Y$_3$SbTe$_2$ (space group C2/m, #12) was studied in r2SCAN+rVV10, where its volume equals 29.2 Å³/atom.